{"formula": "Si-doped monoclinic Hf0.5Zr0.5O2 (P21/c) with 6.25% of cation sites substituted", "case": "stress-free, one quasi-random Hf15Zr15Si2O64 cell", "xc": "DFT (r2SCAN)", "remark": "not checked against measurements", "energy relative to the polar Pca21 phase [meV per formula unit]": -49.4}
{"formula": "formation of SiCl2* and iPr-amd* from SiCl2N(C(CH3)(NCH(CH3)2))(CH(CH3)2)* on the NiSi(111) surface terminated by Ni and Si atoms", "case": "iPr-amd: N,N'-diisopropylacetamidinate", "xc": "harmonic transition-state theory on r2SCAN+rVV10//rev-vdW-DF2", "remark": "the same calculation in rev-vdW-DF2 missed its lab check on barriers", "log10 of the forward rate constant in s⁻¹ (200 °C)": 2.1, "log10 of the forward rate constant in s⁻¹ (300 °C)": 3.9, "log10 of the forward rate constant in s⁻¹ (400 °C)": 5.2, "log10 of the backward rate constant in s⁻¹ (300 °C, per site at unit coverages)": -3.1}
{"formula": "a-InGaZnO (In:Ga:Zn = 4:1:1)", "case": "O atom (bonded to 4 In; 2.81 Å from the defect) at interstitial H (charge -1; as a hydroxyl; nearest metals In at 2.4 Å, In at 2.4 Å, In at 2.5 Å, In at 2.9 Å and Ga at 3.0 Å)", "xc": "DFT (r2SCAN)", "remark": "such values missed their lab check; a learned potential made the glass; metals trap two of the electrons, and in HSE06 such forms are almost never as stable as charge +1; includes a lasting rearrangement of the glass", "quadrupole coupling C_Q of ¹⁷O [MHz]": -2.29, "field-gradient asymmetry η": 0.42}
{"formula": "2H-MoSe2", "sg": "P6_3/mmc", "case": "molybdenum-site yttrium (Y(Mo))", "xc": "G0W0@r2SCAN + r2SCAN+rVV10 relaxation energies", "remark": "a charge may not be stable; less sure for a partly filled d or f shell; not converged with the cell's size; not checked against measurements", "transition level above valence band (-2/-3) [eV]": 1.31}
{"formula": "bare NiAl(110) surface", "case": "C atom (bonded to 2 H, N and C) of intact adsorbed HNEtMe, coverage 1.08 per nm²", "xc": "r2SCAN on r2SCAN+rVV10 geometries", "remark": "the hole is probably overscreened in this small cell", "Bader charge of C (with the core hole, counting its charge) [e]": -0.77, "adsorbate's gain of Bader electrons with the core hole (which overstates the charge transfer)": 0.33}
{"formula": "gaseous AlBr3(NCMe)", "case": "NCMe: acetonitrile", "xc": "PBE0-D3(BJ)", "Al-Br distance (centre to ligand) [Å]": 2.267, "Al-N distance (centre to ligand) [Å]": 1.967, "intrinsic atomic orbital charge on the central Al [e]": 0.80, "Bader charge on the central Al [e]": 2.39}
{"formula": "the gas-phase dissociative ionization e⁻ + HSCH2CH2SH → HSCH2CH2S⁺ (rearranged) + H + 2 e⁻", "case": "parent molecule: 1,2-ethanedithiol", "xc": "PBE0-D3(BJ)//ωB97X-D3(BJ)", "remark": "not checked against measurements", "thermochemical threshold energy at 0 K [eV]": 10.22}
{"formula": "polar o-ZrO2 with 12.5% of the cations replaced by Ce", "case": "(001) film at -2% biaxial strain, one quasi-random Zr28Ce4O64 cell, single domain, axis 1 the long one and 3 along the polarization as counted from fluorite", "xc": "DFT (LDA)", "remark": "not checked against measurements", "piezoelectric constant d33,f of a clamped film (along its normal) [pm/V]": -2.78}
{"formula": "single carbon atom on the (111) face of silver", "xc": "transition-state theory on r2SCAN+rVV10", "remark": "this method missed its lab check on barriers; only a scale, as the barrier is under 3 kT", "rate per path of hopping in the easiest direction (400 °C) [s⁻¹]": 5.6e+11}
{"formula": "pristine Ru(0001)", "case": "reaction [C4H9S]* + HfCp2Cl2 → Cl* + [C4H9S]Hf(C5H5)2Cl (HfCp2Cl2 = dichlorobis(cyclopentadienyl)hafnium) at a full inhibitor layer of butanethiol (bound by BuSH → C4H9S* + ½ H2; 5.7 per nm²), 1.57 nm² cell, gas at 10 Pa", "xc": "transition-state theory on rev-vdW-DF2//r2SCAN+rVV10", "remark": "not checked against measurements; from a constrained structure, not a true saddle; the final products' energy is unknown; with estimated vibrations", "log10 of the net rate per site in s⁻¹, ignoring competing reactions (150 °C)": -90.5, "log10 of the net rate per site in s⁻¹, ignoring competing reactions (250 °C)": -73.7, "log10 of the net rate per site in s⁻¹, ignoring competing reactions (350 °C)": -62.2}
{"formula": "Ge", "sg": "Fd-3m", "case": "primary Ge recoil, bonded to 4 Ge, 144-atom cell at 0 K, kicked along [0.69 1 -0.38], 54° from pointing at a bonded neighbour, on a line that passes 1.3 Å from the Ge atom 4.5 Å ahead, one trajectory after a recoil of 27.1 eV", "xc": "HSE06 on r2SCAN geometries", "remark": "not checked against measurements", "potential energy over the perfect crystal's (at the trajectory's highest frame) [eV]": 21.45}
{"formula": "Si", "sg": "Fd-3m", "case": "in tension along [111], other stresses relaxed", "xc": "DFT (r2SCAN)", "distance between the Si-Si neighbours that the load stretches most (at 0% tensile strain) [Å]": 2.356, "distance between the Si-Si neighbours that the load stretches most (at 1% tensile strain) [Å]": 2.370, "distance between the Si-Si neighbours that the load stretches most (at 2.5% tensile strain) [Å]": 2.394, "distance between the Si-Si neighbours that the load stretches most (at 5% tensile strain) [Å]": 2.437, "distance between the Si-Si neighbours that the load stretches most (at 7.5% tensile strain) [Å]": 2.485, "distance between the Si-Si neighbours that the load stretches most (at 10% tensile strain) [Å]": 2.539}
{"formula": "silicon-rich hydrogenated amorphous silicon nitride (SiN:H) with 13% H (modelled as Si52N56H16)", "case": "reaction Si-Si + H2O → Si-OH + H-Si of one molecule with one Si-Si bond, at one 2.5 Å bond picked as typical, with the attacked Si bonded to 3 N and 1 Si, and the leaving Si to 3 N and 1 Si at angles of 81°, 109° and 133° to the bond", "xc": "r2SCAN+rVV10", "remark": "the glass is a bond-switching model; the attacked bond doesn't fully break", "zero-point correction to the transition-state energy (relative to the free gas and the empty glass) [eV]": -0.03, "zero-point correction to the reaction energy (from the free gas and the empty glass) [eV]": 0.08}
{"formula": "CH3CCH3* on Co/Si-terminated CoSi(100)", "xc": "optB88-vdW//rev-vdW-DF2", "remark": "the same calculation in rev-vdW-DF2 missed its lab check", "formation energy (against CH4(g) and H2(g)) [eV]": 1.86}
{"formula": "rutile TiO2 with 2 Al for Ti and 1 O vacancy in 16 formula units", "case": "lowest arrangement found, (101) film strained 50% of the way to the lattice of IrO2, space group P1, the ideal rutile cell's axes", "xc": "DFT-PBEsol", "remark": "the same calculation in PBEsol on the r2SCAN+rVV10 structure missed its lab check; the rutile cell can't hold a distortion that may lower it; functionals give different space groups; for one orientation of the dopants", "optical permittivity along a": 6.25, "optical permittivity along b": 6.15, "optical permittivity along c": 7.59}
{"formula": "monolayer MoS2 + 11.5 Cl/nm² adsorbed", "case": "reaction Cl(g) → Cl(surface), 1.40 nm² cell", "xc": "r2SCAN+rVV10", "remark": "not checked against measurements; a rebuilt layer, which a real surface needn't reach", "mean reaction energy (from zero up to this coverage) [eV]": -1.35}
{"formula": "polar orthorhombic (Pca21) ZrO2 with S on 6.25% of the anion sites", "case": "stress-free, Zr32O60S4 cell, single domain, axis 1 the long one and 3 along the polarization as counted from fluorite", "xc": "hybrid DFT (HSE06)", "remark": "not checked against measurements", "piezoelectric constant e33 [C/m²]": -1.60, "piezoelectric constant e31 [C/m²]": -1.61, "piezoelectric constant e32 [C/m²]": -2.21, "piezoelectric constant e15 [C/m²]": -0.40, "piezoelectric constant e24 [C/m²]": 0.45}
{"formula": "one O dopant at a first-layer Rh lattice site of the Rh(111) slab", "case": "O relaxes off the site", "xc": "RPBE on rescaled rev-vdW-DF2 geometries", "remark": "the same calculation in rev-vdW-DF2 missed its lab check on pure metals", "substitution energy (O taken from gaseous H2O minus H2, Rh returned to solid Rh) [eV]": 1.83, "segregation energy (from the like site 4.3 Å deep, negative if this site is favored) [eV]": -2.10}
{"formula": "atomic oxygen (one atom) on free-standing pristine ML 1H-MoS2", "xc": "r2SCAN+rVV10", "remark": "r2SCAN+rVV10 missed the one such barrier measured; bonds of the sheet break open", "barrier to pass through the sheet from where it lands [eV]": 3.46, "energy relative to the free atom (at the transition state for passing through) [eV]": 0.08, "energy relative to ½ O2 (at the transition state for passing through) [eV]": 2.88}
{"formula": "reaction MoHCp2* → MoCp2* + H* on Mo(321)", "xc": "rev-vdW-DF2", "Mo-H distance in the transition state (breaking bond) [Å]": 2.43, "magnitude of the transition state's imaginary frequency (rigid slab) [cm-1]": 187, "net Bader charge on the adsorbate in the transition state [e]": -1.92, "zero-point correction to the forward barrier [eV]": -0.04}
{"formula": "vacancy-compensated Sc-doped Pca2₁ HfO2, Sc on 6.25% of cation sites and vacancies on 1.56% of O sites", "case": "(111) film at +3% biaxial strain, one quasi-random Hf30Sc2O63 cell, single domain, axis 1 the long one and 3 along the polarization as counted from fluorite", "xc": "DFT (LDA)", "remark": "not checked against measurements", "elastic constant C44 [GPa]": 75, "elastic constant C55 [GPa]": 53, "elastic constant C66 [GPa]": 95}
{"formula": "gas-phase dissociative electron attachment e⁻ + GeHMeCl2 → GeHMeCl + Cl⁻", "xc": "r2SCAN-D4//ωB97X-D3(BJ)", "remark": "not checked against measurements", "thermochemical threshold energy at 0 K [eV]": 0.56}
{"formula": "a-InGaZnO (In:Ga:Zn = 10:1:1)", "case": "O atom (bonded to 3 In and 1 Ga; 3.48 Å from the defect) at interstitial H (charge -1; as H on metal; nearest metals In at 1.8 Å, In at 2.7 Å, In at 2.7 Å, In at 3.1 Å and In at 3.1 Å)", "xc": "HSE06 on r2SCAN geometries", "remark": "such values missed their lab check; a learned potential made the glass; usually not the lowest form at this charge", "quadrupole coupling C_Q of ¹⁷O [MHz]": 1.44}
{"formula": "4H-SiC", "sg": "P63mc", "case": "O on C's site next to a vacancy of C, 4H polytype, charge 0, on the C site with 4 Si at 1.89 Å and the C site with 4 Si at 1.88 to 1.90 Å", "xc": "DFT (r2SCAN)", "remark": "the vacancy's electrons may be shared out unevenly", "Bader charge of Si (one atom 1.3 Å from the defect's centre) [e]": 1.21, "Bader charge of Si (one atom 2.0 Å from the defect's centre) [e]": 2.79, "Bader charge of Si (mean over 2 atoms 2.4 Å from the defect's centre) [e]": 1.77, "Bader charge of C (mean over 2 atoms 2.7 Å from the defect's centre) [e]": -2.58, "Bader charge of Si (mean over 2 atoms 3.0 Å from the defect's centre) [e]": 2.80, "Bader charge of Si (one atom 3.5 Å from the defect's centre) [e]": 1.85}